Simulation summary

HSE predicts that C in an interstitial position in ZnO (+1 charge state with 1 unpaired e⁻) (remark: from a small supercell, whose images affect the defect strongly; rough, as an atom is too loosely held to be harmonic) has a spring constant for stretching between carbon and the closest oxygen atom of 78.9 eV/Å² and a C–Zn stretching force constant for the 2 nearest Zn neighbors of 4.8 eV/Å².